Simulation summary

* cubic zirconium(III) nitride: r2SCAN+rVV10 density of states within about 0.2 eV of the Fermi energy 0.321 states/eV per atom, average Fermi velocity 10.56 10⁵ m/s
* TaSi in Cmmm: LAK density of states within about 0.2 eV of the Fermi energy 0.360 states/eV per atom, average Fermi velocity 9.034 10⁵ m/s
* Ta4Ru2N3 in C2/m: r2SCAN density of states within about 0.2 eV of the Fermi energy 0.560 states/eV per atom
* TiTaSi4 in F222: PBEsol density of states within about 0.2 eV of the Fermi energy 0.254 states/eV per atom
* TaReS4 in P-6m2, with the lattice vectors of TaReSe4: r2SCAN density of states within about 0.2 eV of the Fermi energy 0.633 states/eV per atom
* VReS4 in P-6m2, with the lattice vectors of WReS4: LDA density of states within about 0.2 eV of the Fermi energy 0.912 states/eV per atom, largest atomic spin magnetic moment 0.000 μB
* Ge3C2 in Imm2: LDA density of states within about 0.2 eV of the Fermi energy 0.146 states/eV per atom
* ScHf2Nb in Pmm2, -0.75% biaxial strain in the (001) plane: PBE density of states within about 0.2 eV of the Fermi energy 0.952 states/eV per atom, average Fermi velocity 2.876 10⁵ m/s, elastic strain energy 1.479 meV per atom, mean in-plane normal stress in the tension-positive convention -1.281 GPa
* PbTaCSn in P3m1, with the lattice vectors of GeTaCSn: PBEsol density of states within about 0.2 eV of the Fermi energy 0.567 states/eV per atom
* Au4InP in F-43m: rSCAN (remark: doubtful) density of states within about 0.2 eV of the Fermi energy 0.381 states/eV per atom
* MnFeCo6 in P4/mmm: PBE (remark: doubtful) density of states within about 0.2 eV of the Fermi energy 1.208 states/eV per atom, spin polarization near E_F -46.57 %, largest atomic spin magnetic moment 2.544 μB
* niobium(IV) sulfide, free-standing 2D crystal, uniaxially strained in-plane by -1.5%, normal to a shortest lattice vector: LDA density of states within about 0.2 eV of the Fermi energy 0.857 states/eV per atom
* TaMoS3Se in P3m1, +1% biaxial strain in the (0001) plane: PBE+D3(BJ) density of states within about 0.2 eV of the Fermi energy 0.418 states/eV per atom, elastic strain energy 2.672 meV per atom, mean in-plane normal stress in the tension-positive convention 2.464 GPa
* ZnB4Ge in Pmmm: LDA density of states within about 0.2 eV of the Fermi energy 0.205 states/eV per atom
* TaW4CN4 in P-6m2, +2% isotropic strain within the (0001) plane: revPBE (remark: doubtful: the k-mesh, or the interpolation on it, may be too coarse) density of states within about 0.2 eV of the Fermi energy 0.407 states/eV per atom
* RuTiS4 in Cmmm: PBEsol density of states within about 0.2 eV of the Fermi energy 0.618 states/eV per atom